ωB97M-V//PBE0-D3(BJ) predicts that the gas-phase reaction AlMeCl2 + H2O → AlMeCl(OH) + HCl (remark: not checked against measurements) has a reaction Gibbs free energy at 298 K and 1 bar of 21 kJ/mol, a reaction Gibbs free energy at 500 K and 1 bar of 22 kJ/mol and a reaction Gibbs free energy at 700 K and 1 bar of 23 kJ/mol.